DFT results

Calculations on Al on the In site (site 1 of 2) in tetragonal In3TiSc12 in #123 (1 out of 6) with vdW-DF3-opt2 yield a D(E) averaged from about 0.4 eV below to about 0.4 eV above EF of 1.428 states/eV per atom.

Calculations on Br on the Se site (6-fold site) in rhombohedral Y3MgBa3Se8 in #166 (1 out of 16) with OFR2 yield a D(E) averaged from about 0.4 eV below to about 0.4 eV above EF of 0.253 states/eV per atom.

With HSE12, we obtain for trigonal Nb4SeS7 in #156 a D(E) averaged from about 0.4 eV below to about 0.4 eV above EF of 0.401 states/eV per atom.

With DFT (PBEsol), we obtain for the neutral K vacancy in cubic WK3S4 in #217 (32 atoms per supercell) a D(E) averaged from about 0.4 eV below to about 0.4 eV above EF of 0.498 states/eV per atom.

Calculations on orthorhombic In2Au5Pd in #55 with BEEF-vdW yield a D(E) averaged from about 0.4 eV below to about 0.4 eV above EF of 0.351 states/eV per atom.

Calculations on the neutral Pd vacancy in cubic Au7Pd in #225 (32 atoms per supercell) with TM yield a D(E) averaged from about 0.4 eV below to about 0.4 eV above EF of 0.297 states/eV per atom.

With DFT (r2SCAN), we obtain for Zn on the Pd site (next to 8 Zr) in tetragonal Pd2Zr3Hf in #99 (1 out of 8) a D(E) averaged from about 0.4 eV below to about 0.4 eV above EF of 0.676 states/eV per atom.

Calculations on Ag substituting for Sn in SnTiNb2S8 in C2 (1 in 4) with r²SCAN+D3(BJ) yield a D(E) averaged from about 0.4 eV below to about 0.4 eV above EF of 0.326 states/eV per atom.

Calculations on rhombohedral Cu4Co3 in #166 with r²SCAN+rVV10 yield a D(E) averaged from about 0.4 eV below to about 0.4 eV above EF of 0.560 states/eV per atom, a degree of spin polarisation around EF of -50.79 % and a largest single-site spin moment (m_max) of 1.946 μB.

With r²SCAN+SOC, we obtain for a neutral Ta-on-Sn antisite in tetragonal SnTaTi2 in #131 (32 atoms per supercell) a D(E) averaged from about 0.4 eV below to about 0.4 eV above EF of 1.181 states/eV per atom.

Calculations on tetragonal Ta4N5 in #87 with vdW-DF-C09 yield a D(E) averaged from about 0.4 eV below to about 0.4 eV above EF of 0.192 states/eV per atom.

Calculations on Mn substituting for Co in CoAgAl2 in I-4m2 (1 in 9) with SOGGA yield a D(E) averaged from about 0.4 eV below to about 0.4 eV above EF of 0.480 states/eV per atom, a degree of spin polarisation around EF of -12.84 %, a net spin magnetisation per cell of 2.675 μB and a largest single-site spin moment (m_max) of 2.579 μB.